First-principles data

antipolar o-HfO2 (010) film (Pbca, freestanding, 6 cation layers thick), indexing cell 10.0 × 5.2 × 5.0 Å, biaxial strain: -3%, adsorbates: none by r2SCAN+rVV10 (remark: not checked against measurements) -> effective coordination number (ECN) in cation layer 1 from the surface, top and bottom averaged 5.0, effective coordination number (ECN) in cation layer 2 from the surface, top and bottom averaged 6.5, effective coordination number (ECN) in cation layer 3 from the surface, top and bottom averaged 6.8